NaKInGaF6 (F-43m), +4.5% shear strain between [001] and [110]
functional: hybrid DFT (HSE06)
calculated minimum direct energy gap: 5.235 eV
energy difference ΔE with respect to the unstrained lattice: 1.411 meV atom⁻¹
σ_shear: 0.695 GPa

Ta5Mn (P4/mmm)
functional: DFT (PBEsol)
elastic constant C33: 309.2 GPa
elastic constant C44: 79.14 GPa
ν_VRH: 0.345
polycrystalline P-wave velocity: 4.467 km/s
transverse sound velocity v_t of the polycrystalline aggregate: 2.175 km/s
elastic-constant Debye temperature T_D: 286.3 K

BaPdZn2Si (I4mm)
functional: SevenNet-l3i5 (machine-learned potential)
remark: without LO-TO splitting
maximum zone-center phonon frequency (no LO-TO splitting): 224 cm⁻¹

Al2Ga2P2AsSb (Pmm2)
functional: DFT (r2SCAN)
formation enthalpy: -0.47 eV atom⁻¹